Computed values

LaAlF6 (Fm-3m), +2% uniaxial strain along [110], other dimensions held; DD-RSH-CAM; calculated smallest valence-to-conduction band gap at the same k-point 13.98 eV
orthorhombic ordered Rb$_{0.5}$Na$_{0.5}$BiTi$_{2}$O$_{6}$ (Amm2), in the KNaBi$_{2}$Ti$_{4}$O$_{12}$ lattice; LAK; calculated smallest valence-to-conduction band gap at the same k-point 3.191 eV
rhombohedral CsCdAs$_{3}$O$_{6}$ (R3); DFT (PBEsol); calculated smallest valence-to-conduction band gap at the same k-point 2.630 eV
monoclinic C$_{2}$H$_{6}$Hg$_{2}$O$_{6}$Te$_{2}$ (C2/c), at 6 gigapascals; DD-RSH-CAM; calculated smallest valence-to-conduction band gap at the same k-point 3.545 eV
cubic LiZrRhPb intermetallic (F$\bar{4}$3m); HSE06 hybrid DFT; calculated smallest valence-to-conduction band gap at the same k-point 2.256 eV; G$_{VRH}$ 62.28 GPa; VRH-averaged elastic modulus E 161.0 GPa; elastic tensor component C$_{11}$ 185.9 GPa; elastic tensor component C$_{12}$ 101.4 GPa; elastic tensor component C$_{44}$ 80.79 GPa
monoclinic C$_{5}$H$_{8}$F$_{4}$N$_{2}$O (C2/c), at 1 gigapascals; r2SCAN+D3(BJ); calculated smallest valence-to-conduction band gap at the same k-point 4.882 eV
Ba4PBiS (I4mm), at 1 GPa; optB86b-vdW; calculated smallest valence-to-conduction band gap at the same k-point 0.620 eV
tetragonal Sc$_{4}$In$_{3}$N$_{7}$ (scandium indium nitride) (I4/mmm), at 12 gigapascals; SOGGA11-X; calculated smallest valence-to-conduction band gap at the same k-point 3.468 eV; median optical transition energy 8.868 eV